DFT results

DFT (r2SCAN) run on melt-quenched amorphous InGaZnO4 (quench rate 270 K/ps), O atom (bonded to 1 In and 2 Ga; 2.52 Å from the defect) at an O vacancy holding one H (charge -1; as H on metal; the missing O was bonded to 1 In, 1 Ga and 1 Zn; nearest metals Zn at 1.5 Å, Ga at 2.0 Å, In at 2.8 Å, In at 3.2 Å and Ga at 3.3 Å) (remark: not checked against measurements; a learned potential made the glass; it may ionize in a larger cell; metals trap two of the electrons, and in HSE06 such forms are almost never as stable as charge +1; without the cell's charged background, about 0.2 eV higher per unit of positive charge; with the core hole its sign may differ) finished: initial-state O 1s core-level binding energy shift relative to the O average in the defect-free film = 0.07 eV, defect-induced initial-state shift in the O 1s binding energy of the same atom = 0.15 eV